alpha-tantalum, (3 1 1) surface, 6.4 Å thick film by GGA-PBEsol -> E_surf 3.02 J m⁻² [experimental value: Ta (Im-3m): mean surface energy = 2.5 J/m² (solid-vapor, at the melting point)]
Y3PdAg2 [P4/mmm], (1 1 0) surface, 5.0 Å thick film by HSEsol -> calculated band gap Eg 0.00 eV
NbNi2Zn3 [P4/mmm] by r²SCAN -> length of lattice vector a 2.845 Å, lattice parameter c 9.630 Å, theoretical density 8.659 g/cc, avg. NN distance rNN 2.524 Å, shortest interatomic contact 2.463 Å
Ga2SeTe2 [Cc], P-on-Se substitution, on 1 of 6 sublattice sites by MACE-MPA-0 (machine-learned potential) -> ΔE_sub 1.69 eV
Rb3Na6SbAs2O12 [I222] by HSE -> calculated band gap Eg 4.84 eV
Ba2Nb2O7 [C2/m], (1 1 0) surface, 6.2 Å thick film by HISS+SOC -> electron affinity 1.63 eV
Rb3O4F [I4/mmm] by GGA-PBEsol -> electronic DOS in a window of about ±0.2 eV centered on the Fermi energy 1.362 states/eV per atom, isotropic shear modulus μ (Hill approximation) 10.29 GPa, aggregate Young's modulus Y (VRH) 26.98 GPa, elastic modulus C11 40.55 GPa, elastic modulus C12 26.78 GPa, elastic modulus C13 8.18 GPa
La4Ce2CoSn2 [Amm2] by r²SCAN -> calculated band gap Eg 0.00 eV
TaNbP2 [Pc], (0 1 0) surface, 4.7 Å thick film by SCAN+rVV10 -> calculated band gap Eg 0.00 eV
Ti2Ru3Ni2Al3 [P4mm], neutral vacancy on the Ti sublattice (next to 1 Al, 8 Ru and 5 Ti), 40-site supercell, all Δμ = 0 relative to the elemental phases by optB88-vdW (remark: doubtful: it includes the strain energy of another functional's geometry) -> formation energy 3.67 eV
Heusler ZrAu2In [Fm-3m], neutral vacancy on the Au sublattice, 32 atoms/cell by HSE -> electronic DOS in a window of about ±0.4 eV centered on the Fermi energy 0.267 states/eV per atom
InGa3Te3S [P3m1], neutral In interstitial, 32-atom cell by HSE06+D3(BJ) -> calculated widest DOS gap near the Fermi level EF 0.802 eV, calculated occupied-unoccupied gap 0.000 eV
HfS3 (hafnium trisulfide) [P21/m] by HISS+SOC -> calculated widest DOS gap near the Fermi level EF 2.319 eV, calculated occupied-unoccupied gap 2.319 eV [experimental value: optical gap = 2.8 eV (ZrSe3 type, optical absorption)]
Ba3SrCu2Si4O14 [Cm] by HSE -> bulk elastic modulus 92 GPa
YPt2In, (010)-oriented film, thickness: approx. 9 Å, indexing: ordered cell, substitution: Al for outermost In by GGA-PBEsol -> calculated band gap Eg 0.00 eV
La4BBrCl4 [C2/m] by GGA-PBEsol -> mean atomic volume 29.8 Å^3/atom
MgZn7S7Te [P1], Bi-on-Zn substitution (site 3 of 7), on 1 of 14 sublattice sites by BLYP -> calculated widest DOS gap near the Fermi level EF 1.064 eV, calculated occupied-unoccupied gap 0.000 eV
Ge2Si5C5 [P3m1], Sn-on-Si substitution (site 3 of 5), on 1 of 20 sublattice sites by LDA -> electronic DOS in a window of about ±0.4 eV centered on the Fermi energy 0.116 states/eV per atom
Pt2NiCuAl6 [P3m1] by MACE-MPA-0 (machine-learned potential) -> bulk elastic modulus 138 GPa
Pb4MgTe3Se2 [I4mm] by HSE -> mean atomic volume 31.4 Å^3/atom
Sc5Sb4S [I4/mmm], (001) surface, 14.2 Å film by optB88-vdW -> work function φ 4.28 eV
Fe2IrAl3 [P4/mmm], (1 1 0) surface, 6.2 Å thick film by GGA-PBEsol -> avg. NN distance rNN 2.476 Å, film thickness measured between the outermost atomic centers 4.377 Å, shortest interatomic contact 2.412 Å
VWSn [I4/mmm], Ta-on-vanadium substitution, on 1 of 10 sublattice sites by optB88-vdW -> electronic DOS in a window of about ±0.4 eV centered on the Fermi energy 0.816 states/eV per atom
In2AlSb3 [Imm2], (0 1 0) surface, 20.3 Å thick film by vdW-DF3-opt2 (remark: doubtful: it includes the strain energy of another functional's geometry) -> E_surf 0.50 J m⁻²
In3Al2Sb5 [R3m], (11-20) surface, 6.8 Å film by r²SCAN -> calculated band gap Eg 0.43 eV
Ba2CuO3 [Immm], Pt-on-Cu substitution, on 1 of 5 sublattice sites by LDA (remark: doubtful: it includes the strain energy of another functional's geometry) -> ΔE_sub -0.25 eV
BaMg5Au2 [Immm], (1 0 0) surface, 10.8 Å thick film by MVS -> work function φ 3.22 eV
chalcopyrite magnesium silicon phosphide, Pd-on-Si substitution, on 1 of 16 sublattice sites by PBEsol+SOC -> total magnetization of the cell 1.946 μB, maximum site-projected spin moment 0.414 μB, maximum absolute m_orb over all atomic sites 0.011 μB
SnSi4 [I-4m2], neutral vacancy on the Sn sublattice, 30 atoms/cell by r²SCAN -> calculated occupied-unoccupied gap 0.000 eV
Rh2Al5 [P63/mmc], Si substituting for Al (next to 8 Al and 4 Rh), 1 in 20 by GGA-PBEsol -> electronic DOS in a window of about ±0.4 eV centered on the Fermi energy 0.225 states/eV per atom
V3Mo3Si2 [R32], Al-on-Si substitution, on 1 of 8 sublattice sites by LDA -> electronic DOS in a window of about ±0.4 eV centered on the Fermi energy 0.572 states/eV per atom
BaSrSbI [R3m] by GLLB-SC -> hole effective mass mh* harmonically averaged over directions 0.752 m_e